{"formula": "monoclinic hafnium(IV) oxide", "sg": "#14", "case": "C substituting for O (C_O), 3-fold O site, q = -2, 1e20 cm⁻³ defects, no phonon-carrier scattering, isotropic average", "xc": "HSE06 (partly with r2SCAN force constants) + T-matrix and Boltzmann transport", "remark": "the same calculation in r2SCAN missed its lab check on dopants that give free carriers; the host's anharmonic force constants fit less well than usual", "lattice thermal conductivity at 300 K with defect scattering from the mass difference only [W/m-K]": 13.0}
{"formula": "wurtzite gallium mononitride", "case": "Na substituting for Ga (Na_Ga), defects of charge -2 at 1 × 10²⁰ cm⁻³, no scattering by free electrons or holes", "xc": "PBEsol (partly with r2SCAN force constants) + T-matrix and Boltzmann transport", "remark": "the same calculation in r2SCAN missed its lab check on dopants that give free carriers; the defect's scattering is probably a little low", "in-plane (⊥ c) lattice thermal conductivity at 300 K [W/m-K]": 130, "lattice thermal conductivity along the c axis at 300 K [W/m-K]": 123}
{"formula": "cubic indium monophosphide", "sg": "#216", "xc": "HSE06 (partly with r2SCAN force constants) + Boltzmann transport (3- and 4-phonon and isotope scattering)", "remark": "only informally compared with measurements", "300 K lattice thermal conductivity with phonon MFPs boundary-limited to 20 nm [W/m-K]": 5.16, "300 K lattice thermal conductivity with phonon MFPs boundary-limited to 100 nm [W/m-K]": 14.8, "300 K lattice thermal conductivity with phonon MFPs boundary-limited to 1000 nm [W/m-K]": 39.8}
{"formula": "wurtzite AlN", "sg": "P63mc", "case": "interstitial Ni, charge +2, 2 unpaired electrons, no free-carrier scattering, 1e20 defects/cm³, averaged over directions", "xc": "PBEsol (partly with r2SCAN force constants) + T-matrix and Boltzmann transport", "remark": "the same calculation in r2SCAN missed its lab check on dopants that give free carriers; the defect's scattering is probably a little low; leaves out scattering by the defect's spin or reorientation", "300 K lattice thermal conductivity with phonon MFPs boundary-limited to 20 nm [W/m-K]": 25.9, "300 K lattice thermal conductivity with phonon MFPs boundary-limited to 100 nm [W/m-K]": 51.2, "300 K lattice thermal conductivity with phonon MFPs boundary-limited to 1000 nm [W/m-K]": 86.4}
{"formula": "α-aluminum(III) oxide", "case": "C substituting for O (C_O), 1×10²⁰ defects per cm³ in the -1 charge state, 1 unpaired spin each, without phonon-carrier scattering, isotropic average", "xc": "HSE06 (partly with r2SCAN force constants) + T-matrix and Boltzmann transport", "remark": "the same calculation in r2SCAN missed its lab check on dopants that give free carriers; the defect's scattering is probably a little low; leaves out scattering by the defect's spin or reorientation", "κL (300 K, defect IFC perturbation only) [W/m-K]": 34.8}
{"formula": "cubic diamond (carbon)", "case": "substitutional Zr atom (Zr_C), neutral defects at 1e20 cm⁻³", "xc": "HSE06 (partly with r2SCAN force constants) + T-matrix and Boltzmann transport", "remark": "the same calculation in r2SCAN missed its lab check; from a small supercell, whose images affect the defect strongly", "lattice thermal conductivity at 300 K with defect scattering from the mass difference only [W/m-K]": 610, "κL (300 K, defect IFC perturbation only) [W/m-K]": 799}
{"formula": "4H-SiC", "sg": "P63mc", "case": "Pd on Si's site, 4H polytype, hexagonal (h) Si site, charge -1, 3 unpaired electrons, no free-carrier scattering, 1e20 defects/cm³, averaged over directions", "xc": "PBEsol (partly with r2SCAN force constants) + T-matrix and Boltzmann transport", "remark": "the same calculation in r2SCAN missed its lab check on dopants that give free carriers; leaves out scattering by the defect's spin or reorientation; from a small supercell, whose images affect the defect strongly", "lattice thermal conductivity at 300 K with defect scattering from the mass difference only [W/m-K]": 170}
{"formula": "zinc-blende GaAs", "sg": "F-43m", "case": "Bi on As's site, neutral", "xc": "HSE06 (partly with r2SCAN force constants) + T-matrix and Boltzmann transport", "remark": "the same calculation in r2SCAN missed its lab check", "κL at 300 K with 1 × 10¹⁷ defects/cm³ [W/m-K]": 46.1, "phonon heat conductivity for 1 × 10¹⁸ defects per cubic centimetre at 300 K [W/m-K]": 45.1, "phononic thermal conductivity at 300 K with 1 × 10¹⁹ defects per cubic centimetre [W/m-K]": 39.5, "lattice contribution to the thermal conductivity at 300 K with 1 × 10²⁰ defects per cm³ [W/m-K]": 25.6, "lattice thermal conductivity (LTC) with 1 × 10^21 defects/cm^3 at T = 300 K [W/m-K]": 10.6}
{"formula": "BN", "sg": "F-43m", "case": "Cl on N's site, charge +1, 1 unpaired electron, no free-carrier scattering", "xc": "HSE06 (partly with r2SCAN force constants) + T-matrix and Boltzmann transport", "remark": "the same calculation in r2SCAN missed its lab check on dopants that give free carriers; the defect's scattering is probably a little low; leaves out scattering by the defect's spin or reorientation", "κL at 300 K with 1 × 10¹⁷ defects/cm³ [W/m-K]": 903, "phonon heat conductivity for 1 × 10¹⁸ defects per cubic centimetre at 300 K [W/m-K]": 882, "phononic thermal conductivity at 300 K with 1 × 10¹⁹ defects per cubic centimetre [W/m-K]": 753, "lattice contribution to the thermal conductivity at 300 K with 1 × 10²⁰ defects per cm³ [W/m-K]": 438, "lattice thermal conductivity (LTC) with 1 × 10^21 defects/cm^3 at T = 300 K [W/m-K]": 186}
{"formula": "cubic aluminum monophosphide", "case": "interstitial Cu atom (Cuᵢ), defects of charge +1 at 1 × 10²⁰ cm⁻³, no scattering by free electrons or holes", "xc": "r2SCAN + T-matrix and Boltzmann transport", "remark": "this method missed its lab check on dopants that give free carriers; the defect's scattering is probably a little low", "LTC at 300 K with the defect modelled as massless and altering only the interatomic force constants [W/m-K]": 85.1}
{"formula": "rutile germanium(IV) oxide", "case": "Ga substituting for Ge (Ga_Ge), -1 charge state, 1 × 10²⁰ defects per cm³, excluding scattering by free carriers, isotropic average", "xc": "r2SCAN + T-matrix and Boltzmann transport", "remark": "this method missed its lab check on dopants that give free carriers; the defect's scattering is probably a little low", "κL (300 K, defect IFC perturbation only) [W/m-K]": 51.3}
{"formula": "ZnInGaO4", "sg": "R3m", "case": "Sc on Zn's site, ordered model, charge +1, no free-carrier scattering, 1e20 defects/cm³, averaged over directions", "xc": "r2SCAN + T-matrix and Boltzmann transport", "remark": "this method missed its lab check on dopants that give free carriers; the defect's scattering is probably a little low; the real, disordered material conducts heat much less well", "300 K lattice thermal conductivity with phonon MFPs boundary-limited to 20 nm [W/m-K]": 5.45, "300 K lattice thermal conductivity with phonon MFPs boundary-limited to 100 nm [W/m-K]": 9.76, "300 K lattice thermal conductivity with phonon MFPs boundary-limited to 1000 nm [W/m-K]": 16.7}